First-principles data

Crystal & Space group & Functional & Remark & ΔH$_{mix}$ relative to TiVCo$_{2}$Si$_{2}$ (Pmn21) and ZrVCo$_{2}$Si$_{2}$ (Pmn21) [meV/atom] \\
\hline
ZrTiV$_{2}$Co$_{4}$Si$_{4}$ & Pm & LDA & doubtful: it includes the strain energy of another functional's geometry & 2.878 \\